Computed values

crystal  space group  observed  theory  remark  result
Zn2SiO4  R-3  band gap 5.4 eV (willemite)  r2SCAN+rVV10  -  theoretical E_g^dir 3.45 eV
KBa7MgAl12SbO24  R3m, No. 160  -  r2SCANh  -  theoretical E_g^dir 1.96 eV; ρ_calc 3.44 g/cm3; formation energy with respect to competing phases 42 meV atom⁻¹
GaTaW8Se3S15  P-3m1, No. 164  -  r²SCAN  -  theoretical E_g^dir 1.57 eV
Tl2WO6  P321, No. 150  -  HSE  -  theoretical E_g^dir 2.42 eV
CaSn3F12  P21, No. 4  -  HSE  -  theoretical E_g^dir 4.94 eV; theoretical band-gap energy (incl. SOC) 4.87 eV
InAlO3  Pnma  -  HSE  -  theoretical E_g^dir 4.13 eV; theoretical band-gap energy (incl. SOC) 4.13 eV
SrO2  P3121  -  HSE  -  theoretical E_g^dir 5.64 eV
Cs2Rb2BaSrTh2O8  P2, No. 3  -  HSE  -  theoretical E_g^dir 4.51 eV; theoretical band-gap energy (incl. SOC) 4.28 eV
BaSrCa5Bi2SiO6  Cm, No. 8  -  HSE  -  theoretical E_g^dir 1.36 eV
GaAlTe2  R3m, No. 160  -  HSE06+D3  -  theoretical E_g^dir 1.82 eV; theoretical band-gap energy (incl. SOC) 0.92 eV; ρ_calc 5.05 g/cm3; formation energy with respect to competing phases 7 meV atom⁻¹
aluminum vanadate  R-3, No. 148  -  HSE  -  theoretical E_g^dir 4.56 eV
Sm3Al3V2O12  Ia-3d  -  HSE  4f levels left out  theoretical E_g^dir 3.19 eV